DFT results

w-AlN, vacancy–calcium complex (Va_Al–Ca_Al), total spin moment of 1 μB in the +1 charge state and 0 μB in the 0 charge state by HISS (remark: the same atoms are lower as another defect; from an extrapolated curve; such barriers missed their lab check, and real ones can be far lower) → classical hole capture barrier at charge 0 from the configuration coordinate diagram 0.37 eV
ScF₃(100) at its fivefold site, reaction Sc(NMe2)3* → Sc vacancy + Sc(NMe2)3(g) at a top Sc atom (originally bonded to 5 F), 1.62 nm² supercell by ωB97M-V//r2SCAN+rVV10 (remark: not checked against measurements; a state may be metastable; includes a rearrangement of the surface; the vacancy's form may be peculiar to r2SCAN+rVV10) → E_des of the etch product 5.32 eV